Simulation summary

AgZn₃ScSe₅ (space group P3m1); r²SCAN+rVV10; ρ: 5.58 g/cm³; signed distance to the hull of all other phases (positive above): 6 meV per atom; E_coh per atom: 3.60 eV atom⁻¹
Ni₂Fe₂O₃(SeO₃)₂ (space group P321); r²SCAN+U+rVV10; ρ: 4.93 g/cm³; signed distance to the hull of all other phases (positive above): 38 meV per atom
Y₂TaTe₅ (space group P6₃/mmc); r²SCAN+rVV10; ρ: 6.42 g/cm³; signed distance to the hull of all other phases (positive above): 167 meV per atom; E_coh per atom: 4.74 eV atom⁻¹; D(E_F): 0.08 per eV per atom
V₆ZnSn (space group Pm-3); r2SCAN meta-GGA; ρ: 6.81 g/cm³; signed distance to the hull of all other phases (positive above): 40 meV per atom; E_coh per atom: 4.15 eV atom⁻¹; D(E_F): 0.56 per eV per atom
La₂AlWN₅ (space group Ima2); r²SCAN+rVV10; ρ: 7.65 g/cm³; signed distance to the hull of all other phases (positive above): 95 meV per atom; E_coh per atom: 6.36 eV atom⁻¹
Y₂Zn₂Se₅ (space group P-4m2); r²SCAN+rVV10; ρ: 5.41 g/cm³; signed distance to the hull of all other phases (positive above): 23 meV per atom; E_coh per atom: 4.40 eV atom⁻¹
CoMnO₂(BO₃) (space group P2₁/c); r²SCAN+U; ρ: 4.66 g/cm³; signed distance to the hull of all other phases (positive above): 110 meV per atom
Sc₃FeRu₄ (space group P4/mmm); r2SCAN meta-GGA; ρ: 7.98 g/cm³; signed distance to the hull of all other phases (positive above): 53 meV per atom; E_coh per atom: 5.62 eV atom⁻¹; D(E_F): 0.73 per eV per atom
CoF₃ (space group Cmmm); r²SCAN+U; ρ: 3.51 g/cm³; signed distance to the hull of all other phases (positive above): 29 meV per atom [experiment: CoF3 (hexagonal, R-3c): density 3.88 g/cm³]
WNi₃P₅ (space group P4/mmm); r²SCAN+rVV10; ρ: 6.92 g/cm³; signed distance to the hull of all other phases (positive above): 346 meV per atom; E_coh per atom: 4.69 eV atom⁻¹; D(E_F): 0.48 per eV per atom
Sc₂Fe₃Co (space group P6₃/mmc); r2SCAN meta-GGA; ρ: 6.02 g/cm³; signed distance to the hull of all other phases (positive above): 22 meV per atom; E_coh per atom: 4.69 eV atom⁻¹; D(E_F): 0.37 per eV per atom
Co₇Pt (space group Fmm2); r2SCAN meta-GGA; ρ: 11.09 g/cm³; signed distance to the hull of all other phases (positive above): 47 meV per atom; E_coh per atom: 4.86 eV atom⁻¹; D(E_F): 0.78 per eV per atom
Sr3WCr2MnCu2 (space group P-3m1), no spin; r2SCAN meta-GGA; ρ: 5.42 g/cm³; E_coh per atom: 3.27 eV atom⁻¹; D(E_F): 0.938 per eV per atom
Na₅PI₂ (space group R-3m); r2SCAN meta-GGA; ρ: 2.61 g/cm³; signed distance to the hull of all other phases (positive above): 36 meV per atom; E_coh per atom: 2.35 eV atom⁻¹
Cu₈Bi (space group P3); r2SCAN meta-GGA; ρ: 9.34 g/cm³; signed distance to the hull of all other phases (positive above): 33 meV per atom; E_coh per atom: 3.68 eV atom⁻¹; D(E_F): 0.29 per eV per atom
NiVO(AsO₄) (space group C2/c); r²SCAN+U; ρ: 4.70 g/cm³; signed distance to the hull of all other phases (positive above): 50 meV per atom
Co2NbTe6 (space group C2/m); r²SCAN+rVV10; ρ: 7.52 g/cm³; signed distance to the hull of all other phases (positive above): 18 meV per atom; E_coh per atom: 3.82 eV atom⁻¹; D(E_F): 0.42 per eV per atom
Ca(BrO₃)₂ (space group Fdd2); r2SCAN meta-GGA; ρ: 3.70 g/cm³; signed distance to the hull of all other phases (positive above): 98 meV per atom; E_coh per atom: 3.11 eV atom⁻¹
ZnHfMoO6 (space group Pbcn); r2SCAN meta-GGA; ρ: 7.05 g/cm³; signed distance to the hull of all other phases (positive above): 30 meV per atom; E_coh per atom: 5.95 eV atom⁻¹
K₂LiRhH₆ (space group Fm-3m); r2SCAN meta-GGA; ρ: 2.70 g/cm³; signed distance to the hull of all other phases (positive above): 70 meV per atom; E_coh per atom: 2.68 eV atom⁻¹
BeB₂C₂ (space group Cc); r2SCAN meta-GGA; ρ: 2.31 g/cm³; signed distance to the hull of all other phases (positive above): 25 meV per atom; E_coh per atom: 6.42 eV atom⁻¹
Ba₄Ni₂O₇ (space group C2/m); r2SCAN meta-GGA; ρ: 6.30 g/cm³; signed distance to the hull of all other phases (positive above): 17 meV per atom; E_coh per atom: 5.09 eV atom⁻¹; D(E_F): 0.12 per eV per atom
BaFe₂GeSe₆ (space group P42₁2); r²SCAN+rVV10; ρ: 4.58 g/cm³; signed distance to the hull of all other phases (positive above): 24 meV per atom; E_coh per atom: 4.01 eV atom⁻¹
LaNiMn₂N₃ (space group Immm); r2SCAN meta-GGA; ρ: 6.98 g/cm³; signed distance to the hull of all other phases (positive above): 52 meV per atom; E_coh per atom: 4.97 eV atom⁻¹; D(E_F): 0.22 per eV per atom
Na₄MnO₄ (space group P-42₁c); r²SCAN+U; ρ: 2.98 g/cm³; signed distance to the hull of all other phases (positive above): 103 meV per atom
La₈Fe₄Ti₄SiAs₃N₁₂ (space group Pm); r2SCAN meta-GGA; ρ: 6.32 g/cm³; E_coh per atom: 5.81 eV atom⁻¹; D(E_F): 0.054 per eV per atom
BaMg2Te3 (space group Cmcm); r²SCAN+rVV10; ρ: 4.97 g/cm³; signed distance to the hull of all other phases (positive above): 40 meV per atom; E_coh per atom: 3.58 eV atom⁻¹
P₄O₁₀ (space group R3); r2SCAN meta-GGA; ρ: 2.11 g/cm³; signed distance to the hull of all other phases (positive above): 60 meV per atom; E_coh per atom: 5.03 eV atom⁻¹ [experiment: P4O10 (phase not stated): density 2300 kg/m³, or 2.3 g/cm³ (298 K), cohesive energy 1612.8 kcal/mol (298 K, crystalline, thermochemical)]
VPt₂Al₃ (space group P-3m1); r2SCAN meta-GGA; ρ: 9.43 g/cm³; signed distance to the hull of all other phases (positive above): 52 meV per atom; E_coh per atom: 5.35 eV atom⁻¹; D(E_F): 0.44 per eV per atom
LaV₂Cu₂ (space group P3m1); r2SCAN meta-GGA; ρ: 6.75 g/cm³; signed distance to the hull of all other phases (positive above): 110 meV per atom; E_coh per atom: 4.22 eV atom⁻¹; D(E_F): 0.59 per eV per atom
Zn₃MoO₅ (space group P3); r2SCAN meta-GGA; ρ: 6.11 g/cm³; signed distance to the hull of all other phases (positive above): 109 meV per atom; E_coh per atom: 4.39 eV atom⁻¹
Zn₂MoO₅ (space group Pnma); r2SCAN meta-GGA; ρ: 4.72 g/cm³; signed distance to the hull of all other phases (positive above): 37 meV per atom; E_coh per atom: 4.71 eV atom⁻¹